Computed values

Task: estimate the SevenNet-l3i5 (machine-learned potential) result for K4AgCl5 in R-3m.
Answer: formation energy -1.69 eV per atom

Task: estimate the DFT-LDA result for AgAu4Sn in F-43m.
Answer: formation energy 0.07 eV per atom

Q: What does DFT (r2SCAN) give for BeZnSnSiAs4 in I-4?
A: The formation energy is -0.25 eV per atom.

Q: What does DFT-LDA give for fluorite-type silica?
A: The formation energy is -2.05 eV per atom.
Measurements on SiO2 (alpha quartz, P3121) find a formation enthalpy of -910.94 kJ/mol.